Simulation summary

According to r²SCAN, trigonal Fe$_{2}$MgSr$_{3}$O$_{9}$ in P$\bar{3}$m1, no. 164 (-1.5% biaxial strain in the (0001) plane) (remark: doubtful) has a harmonic mean of the directional hole effective masses of 1.213 mₑ.

At the SevenNet-l3i5 (machine-learned potential) level, monoclinic PdPtGeSi in Pm, no. 6 (+1% uniaxial strain along [001]) shows an atomic volume of 16 Å3/atom.

According to HSE06, delafossite AgInO2 in R-3m (-3% biaxial strain in the (11-20) plane) has an electron effective mass m* of 0.36 mₑ.

At the r²SCAN level, tetragonal Ga$_{2}$Co$_{4}$TaMg in P4/mmm, no. 123 (+2.25% uniaxial strain along [110]) shows an electronic density of states near the Fermi level (within about 0.2 eV) of 0.480 states/eV per atom, a spin polarization near the Fermi level of 44.83 %, a largest atomic spin magnetic moment of 0.556 μ_B, a strain energy of 2.918 meV/atom and a uniaxial stress (tension positive) of 3.184 GPa.

At the PBEsol level, trigonal VLiNaF$_{6}$ in P312, no. 149 shows a magnetic moment of 0.1 Bohr magnetons per atom.

According to HSEsol, L21 SnCuNi$_{2}$ (-3% biaxial strain in the (111) plane, other dimensions held) has an electronic density of states near the Fermi level (within about 0.2 eV) of 0.334 states/eV per atom, an average Fermi velocity of 9.651 10⁵ m/s, a strain energy of 33.07 meV/atom and an average of the two in-plane principal stresses (tension taken as positive) of -15.26 GPa.

At the r²SCAN level, Cs2ReF2I4 in I4/mmm shows a largest atomic spin magnetic moment of 2.546 μ_B.

According to PET-OMAD-S (machine-learned potential), La2Pt2CuAuZn4 in P-4m2 (+2.25% uniaxial strain along [110]) has a strain energy of 1.043 meV/atom and a uniaxial stress (tension positive) of 0.747 GPa.

According to r²SCAN, rhombohedral Pb$_{3}$ZnS$_{4}$ in R$\bar{3}$m, no. 166 has a formation energy from the elements of -0.6 eV per atom.

At the r²SCAN level, cubic Cd$_{7}$Ir$_{3}$ in Im$\bar{3}$m, no. 229 shows an atomic volume of 21 Å3/atom.

At the HSE12s level, tetragonal Al$_{4}$Fe in I4/m, no. 87 shows a theoretical band gap of 0.0 eV.

According to rVV10, C10H5FN2 in P-1 (remark: without LO-TO splitting) has a highest Γ-point phonon frequency of 3145 cm⁻¹.

At the PBEsol level, La2PdZnSb2O2 in P-4m2 shows an electronic density of states near the Fermi level (within about 0.2 eV) of 0.277 states/eV per atom.

At the PBEsol level, monoclinic Ir$_{3}$Ba$_{2}$O$_{8}$ in C2/m, no. 12 (+2.4% biaxial strain in the (001) plane) shows a theoretical band gap of 0.0 eV.

At the rVV10 level, monoclinic HfSn$_{3}$SSe$_{7}$ in Cm, no. 8 shows a formation energy from the elements of -0.6 eV per atom.

At the r²SCAN level, monoclinic RbSeO$_{2}$F in P2$_{1}$/m, no. 11 (-0.8% biaxial strain in the (001) plane) (remark: doubtful) shows a harmonic mean of the directional hole effective masses of 3.870 mₑ.